DD-PBE0 on HSE06 geometries gives Ni at an interstitial site (Ni_i) in α-Al2O3 (charge +2, spin 1, about S6 symmetry, nucleus: Ni with 6 O at 1.97 Å and 2 Al at 2.24 Å, part of the defect and with the most spin) (remark: transition-metal guests' couplings missed their lab check; much of the isotropic part may be the PAW potential's error; the orbital term is left out, and may be large) an isotropic ⁶¹Ni hyperfine coupling a of 78.6 MHz. PBEsol on HSE06 geometries gives a Ni–Se defect pair (Ni_i–Se_Si) in Si (charge +1, spin 1/2, about Cs symmetry, nucleus: Ni with 5 Si at 2.31 to 2.41 Å and 1 Se at 2.43 Å, part of the defect, 4.6 Å from the atom with the most spin) (remark: transition-metal guests' couplings missed their lab check; probably depends on the cell's size) an isotropic ⁶¹Ni hyperfine coupling a of -151 MHz and an axial ⁶¹Ni hyperfine coupling b (A∥ = a + 2b) of 3.22 MHz. PBEsol on HSE06 geometries gives Ni on Sn's site in rutile SnO2 (space group P42/mnm) (charge -2, spin 1, about D2h symmetry, nucleus: Ni with 6 O at 2.08 to 2.09 Å, part of the defect and with the most spin) (remark: transition-metal guests' couplings missed their lab check; not a gapped ground state in this method; much of the isotropic part may be the PAW potential's error; the orbital term is left out, and may be large) an isotropic ⁶¹Ni hyperfine coupling a of 67.3 MHz.